Simulation summary

With r²SCAN, we obtain for SnGa2Ni2 [P-3m1] a ρ × λ parallel to the c axis of 19.95 10⁻¹⁶ Ω m². With r²SCAN, we obtain for AlPdCaSi2 [I-4m2] a ρ × λ parallel to the c axis of 23.46 10⁻¹⁶ Ω m². Calculations on La2Ag2SiGa [P3m1] with r²SCAN yield a ρ × λ parallel to the c axis of 66.66 10⁻¹⁶ Ω m². With PBEsol, we obtain for TiCuPt [P63/mmc] (on the lattice of TiIrPt) a ρ × λ parallel to the c axis of 5.659 10⁻¹⁶ Ω m². Calculations on La2Ge2Te [R-3m] with r²SCAN yield a ρ × λ parallel to the c axis of 83.14 10⁻¹⁶ Ω m². Calculations on Ir2Zr2La [I4/mmm] (using the LaTa2Ir2 cell parameters) with r²SCAN yield a ρ × λ parallel to the c axis of 19.83 10⁻¹⁶ Ω m². Calculations on SnGaCu [P4/nmm] with PBEsol yield a ρ × λ parallel to the c axis of 11.72 10⁻¹⁶ Ω m². Calculations on YIn2Si2 [I4/mmm] (using the Mg2YSi2 cell parameters) with PBEsol yield a ρ × λ parallel to the c axis of 5.659 10⁻¹⁶ Ω m². Calculations on Au2TiCaGe [I-4m2] with r²SCAN yield a ρ × λ parallel to the c axis of 20.47 10⁻¹⁶ Ω m². Calculations on Rh3Mg2In [P4/mmm] with r²SCAN yield a ρ × λ parallel to the c axis of 12.68 10⁻¹⁶ Ω m². With PBEsol, we obtain for AgNi4Zr [F-43m] (+2.4% biaxial strain in (001), no Poisson relaxation) a ρ × λ parallel to the c axis of 12.44 10⁻¹⁶ Ω m², a ΔE vs. the undeformed cell of 19.11 meV/atom and a mean in-plane normal stress in the tension-positive convention of 9.341 GPa. With r2SCAN+rVV10, we obtain for BaZnGa2Al [I-4m2] a ρ × λ parallel to the c axis of 21.57 10⁻¹⁶ Ω m². With r²SCAN, we obtain for AlAgMg2Ba [I4mm] a ρ × λ parallel to the c axis of 18.00 10⁻¹⁶ Ω m². Calculations on AlGaNAs [P3m1] with PBEsol yield a ρ × λ parallel to the c axis of 78.46 10⁻¹⁶ Ω m² and a mean magnitude of the group velocity on the Fermi surface of 3.959 10⁵ m/s. Calculations on IrLaP [I41md] with PBEsol yield a ρ × λ parallel to the c axis of 23.36 10⁻¹⁶ Ω m². With r²SCAN, we obtain for LaAg2As2 [P-3m1] a ρ × λ parallel to the c axis of 14.92 10⁻¹⁶ Ω m².